Computed values

formula	case	functional	remark	E_sol relative to bixbyite Y₂O₃ and H₂O (taken up) and monoclinic HfO₂ (given off) [eV per Y]
vacuum-separated HfO₂ (100) slab containing 6 cation planes and constructed from the non-centrosymmetric orthorhombic structure (space group Pca2_1)	polar axis along c, 1×2 cell, no passivation, 1 Hf replaced by Y with 1 interstitial H per 51 Å² cell, dopants in the second cation layer from the surface	one-shot HSE06 on r2SCAN+rVV10 orbitals and geometries	not checked against measurements; includes a move of the H to the surface	-0.717